Zr2NiGa3 (space group Cm), (31-1) surface by r²SCAN (remark: on the ZrNi side of (31−1), next to Ni and Zr) => DFT-r2SCAN energy of side-by-side NH3 dissociation products -1.73 eV
Ca7Ge3O2 (space group Cmmm), (0 1 0) slab by r²SCAN (remark: on (010), N next to Ca, H to Ge) => DFT-r2SCAN energy of side-by-side NH3 dissociation products -0.49 eV
monoclinic Nb6C5 (space group C2/m), (131) surface by r²SCAN (remark: on (131), N next to Nb, H to C) => DFT-r2SCAN energy of side-by-side NH3 dissociation products -0.19 eV
Bi2CoLa4 (space group I4/mmm), (0 0 1) slab by r²SCAN (remark: on (001), next to La) => DFT-r2SCAN energy of side-by-side NH3 dissociation products -0.07 eV
Ta4AlC3 (space group P63/mmc), (10-10) surface by r²SCAN (remark: on (10−10), N next to Ta, H to Al and Ta) => DFT-r2SCAN energy of side-by-side NH3 dissociation products -1.26 eV
Al6Co5Mn (space group Cmmm), (1 0 0) slab by r²SCAN (remark: on (100), N next to Co and Mn, H to Al, Co and Mn) => DFT-r2SCAN energy of side-by-side NH3 dissociation products -0.85 eV
C3NTi4 (space group R-3m), (01-18) slab by r²SCAN (remark: on (01−18), N next to Ti, H to C) => DFT-r2SCAN energy of side-by-side NH3 dissociation products -0.12 eV
Ta3Al (space group Cmcm), (001) surface by r²SCAN (remark: on (001), N next to Ta, H to Al and Ta) => DFT-r2SCAN energy of side-by-side NH3 dissociation products -1.95 eV
InNi4Zr (space group F-43m), (1 0 0) slab by r²SCAN (remark: on (100), next to Ni and Zr) => DFT-r2SCAN energy of side-by-side NH3 dissociation products -1.80 eV
Ge2Sc3 (space group P4/mbm), (2 1 1) slab by r²SCAN (remark: on (211), next to Sc) => DFT-r2SCAN energy of side-by-side NH3 dissociation products -3.14 eV
CoGaZr (space group P-62m), (11-21) slab by r²SCAN (remark: on the ZrCo side of (11−21), next to Co and Zr) => DFT-r2SCAN energy of side-by-side NH3 dissociation products -2.37 eV
HfNi6Si4 (space group R-3m), (01-12) surface by r²SCAN (remark: on (01−12), N next to Si, H to Hf and Ni) => DFT-r2SCAN energy of side-by-side NH3 dissociation products -0.87 eV
Sr2Ag2Al (space group Immm), (110) surface by r²SCAN (remark: on (110), N next to Sr, H to Ag) => DFT-r2SCAN energy of side-by-side NH3 dissociation products -1.02 eV
AsHf2Zr (space group Cmcm), (1 3 0) slab by r²SCAN (remark: on (130), next to Hf and Zr) => DFT-r2SCAN energy of side-by-side NH3 dissociation products -2.74 eV
Cu4Ni3Zn (space group C2/m), (3 1 -1) slab by r²SCAN (remark: on (31−1), N next to Ni, H to Cu and Ni) => DFT-r2SCAN energy of side-by-side NH3 dissociation products -0.80 eV
ScGe2 (space group Cmcm), (111) surface by r²SCAN (remark: on (111), N next to Ge and Sc, H to Ge) => DFT-r2SCAN energy of side-by-side NH3 dissociation products -0.40 eV
samarium chromite (space group Pnma), (1 2 1) slab by r²SCAN (remark: on (121), N next to Cr and Sm, H to O) => DFT-r2SCAN energy of side-by-side NH3 dissociation products -1.05 eV
B2Ni5Zr (space group Immm), (1 0 3) slab by r²SCAN (remark: on (103), next to Ni and Zr) => DFT-r2SCAN energy of side-by-side NH3 dissociation products -1.71 eV
Tm2V3Ge4 (space group Pnma), (010) surface by r²SCAN (remark: on (010), N next to Tm and V, H to Ge, Tm and V) => DFT-r2SCAN energy of side-by-side NH3 dissociation products -1.24 eV
Hf2CBi (space group P63/mmc), (11-20) surface by r²SCAN (remark: on (11−20), N next to Hf, H to Bi and Hf) => DFT-r2SCAN energy of side-by-side NH3 dissociation products -2.26 eV
FeGa5U (space group P4/mmm), (0 0 1) slab by r²SCAN (remark: on (001), next to Fe and Ga) => DFT-r2SCAN energy of side-by-side NH3 dissociation products -0.71 eV
Ag4Pr3Sn4 (space group Immm), (1 2 1) slab by r²SCAN (remark: on (121), N next to Ag and Pr, H to Pr and Sn) => DFT-r2SCAN energy of side-by-side NH3 dissociation products -0.35 eV
Gd3HgC (space group Pm-3m), (100) surface by r²SCAN (remark: on the Gd2C side of (100), N next to Gd, H to C) => DFT-r2SCAN energy of side-by-side NH3 dissociation products -1.78 eV
LaZn4Ga3 (space group P4/mmm), (102) surface by r²SCAN (remark: on (102), N next to La and Zn, H to Ga and La) => DFT-r2SCAN energy of side-by-side NH3 dissociation products -0.82 eV